{"compound": "tetragonal Zr2TiNi4Sb4", "space_group": "I-42m", "system": "lead-on-antimony substitution (Pb_Sb) (site 1 of 2), 1 in 12", "method": "HSE06 hybrid DFT", "remark": "doubtful: it includes the strain energy of another functional's geometry", "substitution energy [eV]": 1.75}
{"compound": "scheelite-type ScVO4", "space_group": "I41/a", "system": "nickel-on-scandium substitution (Ni_Sc), 1 in 10", "method": "r2SCAN meta-GGA", "substitution energy [eV]": 9.36}
{"compound": "orthorhombic Y4As3Te", "space_group": "Pmmm", "system": "iodine-on-tellurium substitution (I_Te), 1 in 4", "method": "MS0", "remark": "doubtful: it includes the strain energy of another functional's geometry", "substitution energy [eV]": 1.27}
{"compound": "orthorhombic CuGeO3", "system": "lithium-on-germanium substitution (Li_Ge), 1 in 6", "method": "r2SCAN+rVV10", "remark": "not the ground state", "substitution energy [eV]": 3.17}
{"compound": "hcp Ag", "system": "substitutional iron dopant (Fe_Ag), 1 in 36", "method": "DFT (PBEsol)", "remark": "doubtful", "substitution energy [eV]": 1.46}
{"compound": "monoclinic InGa4Al3P8", "space_group": "Pm", "system": "tin-on-gallium substitution (Sn_Ga) (site 3 of 3), 1 in 8", "method": "WC", "remark": "doubtful: it includes the strain energy of another functional's geometry", "substitution energy [eV]": 1.48}
{"compound": "cubic MoIr7", "space_group": "Fm-3m", "system": "palladium-on-iridium substitution (Pd_Ir) (next to 12 Ir), 1 in 28", "method": "r2SCAN meta-GGA", "substitution energy [eV]": 0.32}
{"compound": "rhombohedral ordered Cd0.5Hg0.5S", "space_group": "R3m", "system": "copper-on-mercury substitution (Cu_Hg), 1 in 7", "method": "r2SCAN meta-GGA", "substitution energy [eV]": 0.37}
{"compound": "tetragonal BaMgGa", "space_group": "P4/nmm", "system": "indium-on-magnesium substitution (In_Mg), 1 in 8", "method": "r2SCAN meta-GGA", "substitution energy [eV]": -0.71}
{"compound": "tetragonal MgCu2GeTe4", "space_group": "I-42m", "system": "silver-on-copper substitution (Ag_Cu), 1 in 10", "method": "r2SCAN meta-GGA", "substitution energy [eV]": 0.09}
{"compound": "Hf2TiO6", "space_group": "P42/mnm", "system": "Zr substituting for Ti, 1 in 4", "method": "PET-MAD-S 1.6 (machine-learned potential)", "substitution energy [eV]": -1.04}
{"compound": "tetragonal Rb2GeCl4Br2", "space_group": "I4/mmm", "system": "tellurium-on-chlorine substitution (Te_Cl), 1 in 16", "method": "HSE06 hybrid DFT", "remark": "doubtful: it includes the strain energy of another functional's geometry", "substitution energy [eV]": 2.63}
{"compound": "TaReS4", "space_group": "P-1", "system": "Br substituting for S (site 3 of 4), 1 in 24", "method": "HSE06+D3(BJ)", "substitution energy [eV]": 0.15}
{"compound": "Zr3AlC2 MAX phase", "space_group": "P63/mmc", "system": "tin-on-aluminum substitution (Sn_Al), 1 in 6", "method": "SevenNet-l3i5 (machine-learned potential)", "substitution energy [eV]": -0.56}
{"compound": "trigonal HfMoGe", "space_group": "P31m", "system": "zirconium-on-hafnium substitution (Zr_Hf), 1 in 9", "method": "DFT (PBEsol)", "substitution energy [eV]": -0.13}
{"compound": "tetragonal AgIn3P2Se2", "space_group": "P-4m2", "system": "cadmium-on-indium substitution (Cd_In) (next to 4 P), 1 in 12", "method": "r2SCAN+rVV10", "substitution energy [eV]": 0.86}